Computed values

[r2SCAN+rVV10//rev-vdW-DF2] the reaction CH2C(CH2)CH2O* → CH2C(CH2)CHO* + H* on Ru(0001) (remark: the same calculation in rev-vdW-DF2 missed its lab check): activation barrier from the adsorbed reactant = 0.47 eV
[rev-vdW-DF2] reaction SiF* → F* + Si* on Si-terminated C49-TiSi2(021) (axes a < c < b) (remark: this method missed its lab check; the surface itself rearranges): activation barrier from the adsorbed reactant = 1.16 eV
[RPBE//rev-vdW-DF2] reaction AlH(dmap)* → Al(dmap)* + H* on Al-terminated θ-CuAl2(001), dmap: 1-dimethylamino-2-propoxide (remark: the saddle has no imaginary mode on a rigid slab; the surface itself rearranges): activation barrier from the adsorbed reactant = 0.61 eV
[RPBE//rev-vdW-DF2] loss of the I ligand (Al(acac)I* → Al(acac)* + I*) over Al/Ir-terminated IrAl(110), acac: acetylacetonate (remark: DFT didn't follow the whole path; the top lies below the separated reactants or products): activation barrier from the adsorbed reactant = -0.56 eV
[optB88-vdW//rev-vdW-DF2] the reaction cyclo[C(CH2CH3)CH2CH2CH2CHCH]* → cyclo[C(CH2CH3)CH2CH2CHCHCH]* + H* on Mo(321) (remark: the same calculation in rev-vdW-DF2 missed its lab check): activation barrier from the adsorbed reactant = 0.72 eV
[RPBE//rev-vdW-DF2] loss of CH3CH(CH2)CH3 from Ti(CH3CH(CH2)CH3)Cl3* to form TiCl3* + CH3CH(CH2)CH3* on γ-TiAl(110) (Al-terminated): activation barrier from the adsorbed reactant = 0.56 eV
[r2SCAN+rVV10//rev-vdW-DF2] the reaction ring-C6* → chain-C6* on Al-terminated Al3Ta(110), chain-C6: a chain of bare carbon atoms, ring-C6: a ring of bare carbon atoms (remark: the same calculation in rev-vdW-DF2 missed its lab check; the surface itself rearranges): activation barrier from the adsorbed reactant = 0.58 eV
[rev-vdW-DF2] CH2N(CH)CHC* -> CH2N(C)CHC* + H* on δ-Ni2Si(100) with Ni termination, in the b < a < c setting (remark: this method missed its lab check): activation barrier from the adsorbed reactant = 0.69 eV